Simulation summary

Task: estimate the r²SCAN+rVV10 result for BiSiTe3 in R-3.
Answer: main component V_zz of the EFG tensor at Te 31.1 ×10²¹ V/m² and EFG asymmetry parameter η at the Te site 0.24